DFT results

r2SCAN run on ReWSe4 [#187], at 2 GPa finished: average DOS within approximately ±0.2 eV of the Fermi level = 0.518 states/eV per atom
PET-OMat-S (machine-learned potential) run on tantalum diselenide [#166] (remark: doubtful: it includes the strain energy of another functional's geometry) finished: formation enthalpy = -0.8 eV/atom